Calculated properties

MgAl2As2Se4 (P-3m1) / optB86b-vdW / formation energy: -0.73 eV per atom
Sr2Pd2SiP (P-6m2) / DFT (r2SCAN) / formation energy: -0.91 eV per atom